Calculated properties

According to PBEsol, InGaMn4 (Cmmm) has a volume of 12.5 A^3/atom.

At the PET-MAD-S 1.6 (machine-learned potential) level, In3Rh2Ru (I4/mmm) (I4/mmm order with 67% unlike pairs) shows a volume of 16.5 A^3/atom.

According to PET-OMat-S (machine-learned potential), InTa4C2As (P-6m2) has a volume of 15.2 A^3/atom.

At the rev-vdW-DF2 level, Nb2Sn3Te10 (P-3m1) shows a volume of 30.0 A^3/atom.

At the r²SCAN level, SnPb2STe2 (P-3m1) shows a volume of 31.1 A^3/atom.

At the MACE-MPA-0 (machine-learned potential) level, MnFe7 (Cmmm) shows a volume of 11.7 A^3/atom.

At the LDA level, IrSeBr (Pmmn) shows a volume of 22.4 A^3/atom.

At the PET-MAD-S 1.6 (machine-learned potential) level, SnCd2Pb2Se5 (P-1) (at 1 GPa) shows a volume of 26.0 A^3/atom.

According to HSE06, Fe2NbTi3 (P4/mmm) has a volume of 14.3 A^3/atom.

According to MACE-MPA-0 (machine-learned potential), Fe3GaAl2 (P4/mmm) has a volume of 12.0 A^3/atom.

According to HSE12s+SOC, Ba3Sr3Pb2SbGe3 (C2) has a volume of 34.8 A^3/atom.

According to PET-OMAD-S (machine-learned potential), SnPb3SeTe2S (Pmm2) (+1.6% biaxial strain in the (001) plane) has a volume of 30.4 A^3/atom.